Calculated properties

PBEsol ΔSCF on r²SCAN+rVV10 geometries gives an N atom (bonded to 3 C, and to Hf of the surface) of intact adsorbed NMe3 on fluorinated monoclinic HfO2(-111), with 18.3 F per nm² (coverage 0.76 per nm²) (remark: its lab check passed, but had no case like this; the surface is metastable, as it has a lower form; a bond of the surface opens) a N 1s binding energy (referenced to the vacuum level of the adsorbate-free surface, calibrated to one measured line) of 406.75 eV.